| formula | space group | case | functional | unit cell dimension a [angstrom] | mean distance between the dopant and its 12 nearest neighbours [angstrom] | change in cell volume per atom [%] |
|---|---|---|---|---|---|---|
| L12 TiPd3 | Pm-3m | Li substituting for Pd, 1 in 24 | r2SCAN | 3.889 | 2.739 | -0.281 |